Calculated properties

amorphous InGaZnO4 with 6.9 OH per nm², band of the umbrella of CH3 bonded to Ga (one mode per cell) at the reacting site after the step O-GaMe2* + H2O → O-GaMe(OH)* + CH4 (earlier: GaMe3 binds at O-H and loses Me as CH4), 1.2 nm² cell | rev-vdW-DF2 (remark: such values missed their lab check in r2SCAN+rVV10; one small patch, and a learned potential made the glass; the product may have lower forms) | harm. freq.: 1189 1/cm